ωB97M-V/SMD//B3LYP-D4 with no outer waters gives the aqueous [Fe(H₃SiO₄)(H₂O)₅]²⁺ ion (octahedral, sextet, ligand bound by 1 O, protonated at O ×3; ligand, in any protonation state: silicate) a HOMO energy of -11.464 eV, a LUMO energy (may be a diffuse state) of -1.801 eV, a continuum solvation energy of -904.0 kJ/mol and a dipole moment (about the center of mass) of 14.96 D.

ωB97M-V/SMD//B3LYP-D4 with no outer waters gives the aqueous species Ir(OH)₆³⁻ (octahedral, singlet) a HOMO energy of -6.856 eV, a LUMO energy (may be a diffuse state) of 1.058 eV, a continuum solvation energy of -1955.5 kJ/mol and a dipole moment (about the center of mass) of 0.01 D.

ωB97M-V/SMD//B3LYP-D4 with no outer waters gives [Si(C₆H₄NO₂)(OH)₄]⁻ in aqueous solution (octahedral, singlet, ligand bound by 1 carboxyl O and 1 ring N; ligand, in any protonation state: picolinate) a HOMO energy of -9.970 eV, a LUMO energy (may be a diffuse state) of 0.292 eV, a continuum solvation energy of -305.2 kJ/mol and a dipole moment (about the center of mass) of 14.36 D.

ωB97M-V/SMD//B3LYP-D4 with no outer waters gives aqueous [Cu(OH)4]⁻ (square planar, singlet) a HOMO energy of -10.321 eV, a LUMO energy (may be a diffuse state) of -1.123 eV, a continuum solvation energy of -277.8 kJ/mol and a dipole moment (about the center of mass) of 0.07 D.

ωB97M-V/SMD//B3LYP-D4 with no outer waters gives the [Ge(H₃SiO₄)(OH)₃] species in an aqueous medium (tetrahedral, singlet, ligand bound by 1 O, protonated at O ×3; ligand, in any protonation state: silicate) a HOMO energy of -11.549 eV, a LUMO energy (may be a diffuse state) of 0.386 eV, a continuum solvation energy of -123.8 kJ/mol and a dipole moment of 5.21 D.

ωB97M-V/SMD//B3LYP-D4 with no outer waters predicts that [Ru(HO₂)(OH)₄(H₂O)]⁻ in aqueous solution (octahedral, triplet, ligand bound by 1 O, protonated at O; ligand, in any protonation state: peroxide) has a HOMO energy of -8.838 eV, a LUMO energy (may be a diffuse state) of -0.369 eV, a continuum solvation energy of -349.2 kJ/mol and a dipole moment (about the center of mass) of 9.00 D.

ωB97M-V/SMD//B3LYP-D4 with no outer waters gives the [Si(H₃SiO₄)(OH)₃] species in an aqueous medium (tetrahedral, singlet, ligand bound by 1 O, protonated at O ×3; ligand, in any protonation state: silicate) a HOMO energy of -11.581 eV, a LUMO energy (may be a diffuse state) of 0.480 eV, a continuum solvation energy of -107.7 kJ/mol and a dipole moment of 4.93 D.

ωB97M-V/SMD//B3LYP-D4 with no outer waters predicts that aqueous C5H10NO2⁺ (singlet, protonated at amine N and carboxyl O; ligand, in any protonation state: L-prolinate) has a HOMO energy of -11.208 eV, a LUMO energy (may be a diffuse state) of 0.874 eV, a continuum solvation energy of -282.9 kJ/mol and a dipole moment (about the center of mass) of 5.20 D.